{"formula": "otherwise clean GaP(110) surface", "case": "reaction H* + H* → H2(g) (recombinative desorption) at two top atoms that face each other across a trough (Ga-H and P-H), in-plane supercell area of 1.25 nm²", "xc": "r²SCAN+rVV10", "remark": "charges from the smooth valence density", "Bader charge on the reacting Ga atom in the transition state [e]": 0.87, "Bader charge on the reacting P atom in the transition state [e]": -0.68}